At the r2SCAN level, the strontium scandium carbide Sr<sub>4</sub>Sc<sub>2</sub>C (#141) shows a density of 2.923 g/cm³, a mean distance to the nearest neighbour of 2.860 Å, a lattice constant a of 5.493 Å, a lattice constant c of 34.08 Å and a mean distance from the Sc site to its 12 nearest neighbours of 3.929 Å.
At the PBEsol level, Sb<sub>3</sub>AsS<sub>3</sub> (#11) shows a shear modulus (Hill average) of 17.09 GPa, a Young's modulus (Hill average) of 42.78 GPa, a Poisson's ratio (Hill average) of 0.252, a longitudinal speed of sound in a polycrystal of 3.201 km/s, a transverse speed of sound in a polycrystal of 1.844 km/s and an elastic Debye temperature of 207.6 K.